At the DFT (PBEsol) level, C49 HfGe2 (-0.75% biaxial strain in the (001) plane) shows a minimum optical phonon frequency ω_min at the Γ point (imaginary modes negative) of 77.26 cm^-1. According to RS-DDH, ordered Mg0.25Cd0.75Te in P3m1 (+1% uniaxial strain along [1-100]) has a calculated lowest direct bandgap of 1.879 eV.